| Crystal | Symmetry | System | Method | Remark | Result | lab value |
|---|---|---|---|---|---|---|
| 2H-WSe2 | - | - | rev-vdW-DF2 | - | G_Hill 37.71 GPa; VRH-averaged elastic modulus E 90.60 GPa; elastic stiffness coefficient c11 191.5 GPa; elastic stiffness coefficient c12 38.06 GPa; elastic stiffness coefficient c13 11.44 GPa | WSe2 (P63/mmc): Young's modulus 258.6 GPa (monolayer) |
| Ge2SSe | R-3m | - | PBEsol | - | K0 69 GPa | - |
| wurtzite InAs | P63mc | - | PET-MAD-S 1.6 (machine-learned potential) | - | lowest zone-centre optic mode frequency (negative when imaginary) 49.10 cm-1 | - |
| Y3AlN4 | P-43m | - | PBEsol | without LO-TO splitting | highest Γ-point phonon frequency 588 cm-1 | - |
| BaTaTe3 | P63/mmc | at 4.5 GPa | PBEsol | - | average volume per atom 28.4 A^3/atom | - |
| Cs2HfS3 | P21/m | -0.75% uniaxial strain along [001] | PBEsol | - | unit cell dimension a 8.284 angstrom; cell length b 3.859 angstrom; cell length c 10.73 angstrom; crystallographic density Dx 5.271 g cm⁻³; average nearest-neighbour interatomic distance 2.755 angstrom; shortest Hf nearest-neighbour distance 2.386 angstrom | - |
| Zr2TiGeO8 | Cm | external pressure of 20 GPa | PET-MAD-S 1.6 (machine-learned potential) | - | average volume per atom 11.8 A^3/atom | - |
| MgZn3O4 | P3m1 | -1% (0001) biaxial strain | PBEsol | - | mh* (harmonic average over directions) 0.631 m0; ΔE vs. the undeformed cell 1.685 meV/atom; average in-plane stress (tensile positive) -2.154 GPa | - |
| Al3PAsSb | P3m1 | - | PBE | doubtful | electron band mass 0.14 m0 | - |
| BiSbSe3 | R3m | - | PBE+D3(BJ) | - | E_f -0.33 eV atom⁻¹ | - |
| TaNbN2 | Pmma | +1% uniaxial strain along [010] | r²SCAN | - | unit cell dimension a 5.598 angstrom; cell length b 2.991 angstrom; cell length c 5.112 angstrom; crystallographic density Dx 11.71 g cm⁻³; average nearest-neighbour interatomic distance 2.207 angstrom; shortest Ta nearest-neighbour distance 2.201 angstrom | - |
| TaVO5 | I4mm | - | PBEsol | - | crystallographic density Dx 4.365 g cm⁻³; average nearest-neighbour interatomic distance 1.797 angstrom; unit cell dimension a 5.091 angstrom; cell length c 9.157 angstrom; mean bond length between the V site and its 5 nearest neighbours 1.790 angstrom | - |
| Fe2Pt3Ni3 | P-4m2 | - | SCAN | doubtful: it includes the strain energy of another functional's geometry | E_f -0.33 eV atom⁻¹ | - |
| AlFeP2S6 | - | sheet, +2.4% uniaxial strain along a shortest lattice vector, other dimensions held | PBEsol | - | net magnetization 0.30 μB per atom | - |
| Sn2SiGeO8 | Pmmm | - | PBEsol | - | E_f -1.93 eV atom⁻¹ | - |
| Sn3Ge5 | Cm | - | r²SCAN | - | average volume per atom 27.4 A^3/atom | - |
| IrPd2NiGe2 | P-4m2 | +1.6% uniaxial strain along [001] | PBE | - | unit cell dimension a 3.706 angstrom; cell length c 6.533 angstrom; crystallographic density Dx 11.27 g cm⁻³; average nearest-neighbour interatomic distance 2.467 angstrom; shortest Ge nearest-neighbour distance 2.461 angstrom; longest Ge–neighbour distance in the first coordination sphere 2.744 angstrom | - |
| MgZnO2 | R3m | under biaxial strain of +1.5% in the (0001) plane, other dimensions fixed | GW (G0W0 from PBEsol) | - | calculated band gap 3.12 eV | Mg0.5Zn0.5O (alloy): band gap 4.5 eV (film, metastable solid solution) |
| Cd2ZnTe3 | P3m1 | - | HSE06@PBE | - | calculated direct gap Eg,dir 1.277 eV | - |
| LuGaYN3 | Imm2 | at 3 GPa | PBE | - | mh* (harmonic average over directions) 0.513 m0 | - |
| Al2NP | Cm | - | PBE | - | mh* (harmonic average over directions) 0.456 m0 | - |
| Hf2ZrTiO8 | Pmm2 | uniaxial [100] strain of +1.5% | PET-OMAD-S (machine-learned potential) | - | ΔE vs. the undeformed cell 2.139 meV/atom; applied uniaxial stress (σ > 0 for tension) 3.586 GPa | - |
| NaBiSe2 | R-3m | - | r²SCAN | - | average volume per atom 26.9 A^3/atom | - |
| CuFeGe2O6 | C222 | - | r²SCAN | - | net magnetization 0.50 μB per atom | - |